compound	case	method	remark	result
a-HfO2 with an OH site density of 6.7 sites/nm²	reaction O-H* + GaCl3 → O-GaCl2* + HCl at a full inhibitor layer of (dimethylamino)trimethylsilane (bound by SiMe3(NMe2) + H* → SiC3H9* + C2H7N; 2.5 per nm²), less one molecule per cell,, 1.19 nm² cell, gas at 10 Pa	transition-state theory on r2SCAN+rVV10	not checked against measurements; from a constrained structure, not a true saddle; one patch of a glass that a learned potential made; the true top may be higher; with estimated vibrations	log10 of the prefactor of the reaction from the adsorbed state in s⁻¹ at 250 °C 13.1
clean W(110)	reaction Mo(PhEt)2 → C16H19Mo* + H* (by C-H scission; Mo(PhEt)2 = bis(ethylbenzene)molybdenum) at a full inhibitor layer of butanethiol (bound by BuSH → C4H9S* + ½ H2; 6.1 per nm²), 1.48 nm² cell, gas at 10 Pa	transition-state theory on rev-vdW-DF2//r2SCAN+rVV10	not checked against measurements; a structure isn't fully relaxed; from a constrained structure, not a true saddle; the inhibitors move aside, over an unknown barrier; with estimated vibrations	Arrhenius activation energy for reaction from the adsorbed state (250 °C) 6.19 eV; log10(k/s⁻¹) from the adsorbed state at 250 °C -48.0; log10 of the reaction probability at 250 °C -62.8
bare TiN(100)	reaction SiMe2(C2H4CF3)(NMe2) → C7H15F3NSi* + H* (by C-H scission, with the H going to the surface's N; SiMe2(C2H4CF3)(NMe2) = (dimethylamino)dimethyl(3,3,3-trifluoropropyl)silane), 1.16 nm² cell, gas at 10 Pa	transition-state theory on optB88-vdW//r2SCAN+rVV10	r2SCAN+rVV10 missed its lab check on sticking probabilities; crowded by its periodic images; the product can fall back, so it assumes a further step that takes 1 s; with estimated vibrations	log10 of the net turnover frequency in s⁻¹ at 150 °C, neglecting competing reactions -11.4; log10 of the net turnover frequency in s⁻¹ at 250 °C, neglecting competing reactions -12.5; log10 of the net turnover frequency in s⁻¹ at 350 °C, neglecting competing reactions -13.3; log10 of the net turnover frequency in s⁻¹ at 450 °C, neglecting competing reactions -13.8
methylated amorphous SiO2 with 2.8 Si-CH3/nm² and 1.4 OH/nm² (model of SiOCH)	bis(N,N'-diisopropylacetamidinato)manganese adsorbed on a full inhibitor layer of (dimethylamino)trimethylsilane (bound by SiMe3(NMe2) + H* → SiC3H9* + C2H7N; 0.7 per nm²), 1.45 nm² cell	r2SCAN+rVV10	one patch of a glass that a learned potential made; the slab may have a lower form	closest H···H contact between the adsorbed molecule and the surface 2.04 Å; z(Mn, precursor) − z(top heavy atom, undisturbed layer) 0.9 Å; net molecular charge in the adsorbed state (Bader partitioning) 0.02 e
clean Ru(0001)	reaction CoCp2 → Co(C5H5)* + C5H5* (CoCp2 = bis(cyclopentadienyl)cobalt) at a full inhibitor layer of acetic acid (bound by AcOH → C2H3O2* + ½ H2; 7.6 per nm²), 1.57 nm² cell	rev-vdW-DF2//r2SCAN+rVV10	not checked against measurements; an inhibitor lifts off the surface, over an unknown barrier; from a constrained structure, not a true saddle; includes a rearrangement of the surface; the inhibitors move aside, over an unknown barrier	apparent barrier (transition state vs. separated reactants) 4.54 eV; activation barrier from the adsorbed state 4.84 eV; shift of the transition-state energy by the inhibitor, inhibited less uninhibited surface, each at its best site 5.57 eV
clean Cu(111)	trihydrido(trimethylamine)aluminium adsorbed on a full inhibitor layer of butanethiol (bound by BuSH → C4H9S* + ½ H2; 6.1 per nm²), 1.48 nm² cell, gas at 10 Pa	transition-state theory on optB88-vdW//r2SCAN+rVV10	not checked against measurements; with estimated vibrations	log10(equilibrium coverage) of the molecularly adsorbed species at 250 °C, as a fraction of sites and with reactions neglected -9.3